compound  symmetry  theory  width of the photon-energy range with hyperbolic dispersion [eV]  average interband ε₂ between 800 and 2500 nm
PdSb5Ti10  No. 97  r2SCAN meta-GGA  0.00  43